Computed values

MoZrLi2O6 [R3, no. 146] | r²SCAN+U | bulk modulus: 110 GPa
Ag3In8Ga [C2] | r2SCAN | net moment: 0.00 μB/atom
Cs2GaP [P-62m] | r2SCAN | energy of formation: -0.29 eV/atom
Y5LaCa2Te8 [C2/m, no. 12] | r²SCAN+rVV10 | shear modulus: 30 GPa | Young's modulus: 77 GPa